Calculated properties

formula; space group; method; remark; DOS within ~0.2 eV of EF [states/eV per atom]
V3Co; Pm-3n; DFT (PBE); doubtful; 0.790